Calculations on Cs<sub>2</sub>In<sub>6</sub>Ge<sub>3</sub>Te<sub>14</sub> (P-3m1) with r2SCAN+rVV10 yield a mean Bader charge (Cs) of 0.84 e, a mean Bader charge (In) of 0.79 e, a mean Bader charge (Ge) of 0.39 e and a mean Bader charge (Te) of -0.54 e.

With DFT-r2SCAN, we obtain for CrMnFe<sub>2</sub>N (P4/mmm) a mean Bader charge (Cr) of 0.73 e, a mean Bader charge (Mn) of 0.22 e, a mean Bader charge (Fe) of 0.32 e and a mean Bader charge (N) of -1.59 e.

With r2SCAN+rVV10, we obtain for TlGaBr<sub>3</sub> (P2<sub>1</sub>/c) a mean Bader charge (Tl) of 0.72 e, a mean Bader charge (Ga) of 0.97 e and a mean Bader charge (Br) of -0.56 e.

Calculations on Y<sub>2</sub>RhPd (Fm-3m) with DFT-r2SCAN yield a mean Bader charge (Y) of 1.63 e, a mean Bader charge (Rh) of -1.77 e and a mean Bader charge (Pd) of -1.49 e.

With r2SCAN+U+rVV10, we obtain for WF5 (C2/c) a mean Bader charge (W) of 3.18 e and a mean Bader charge (F) of -0.64 e.

Calculations on TbRuSi (Pnma) with DFT-r2SCAN yield a mean Bader charge (Tb) of 1.47 e, a mean Bader charge (Ru) of -1.19 e and a mean Bader charge (Si) of -0.28 e.

With r2SCAN+rVV10, we obtain for Zr<sub>3</sub>Br<sub>4</sub>Cl<sub>2</sub> (P3m1) a mean Bader charge (Zr) of 1.38 e, a mean Bader charge (Br) of -0.67 e and a mean Bader charge (Cl) of -0.74 e.

Calculations on CaPdAuGa2 (P4/nmm) with DFT-r2SCAN yield a mean Bader charge (Ca) of 1.45 e, a mean Bader charge (Pd) of -0.69 e, a mean Bader charge (Au) of -1.35 e and a mean Bader charge (Ga) of 0.29 e.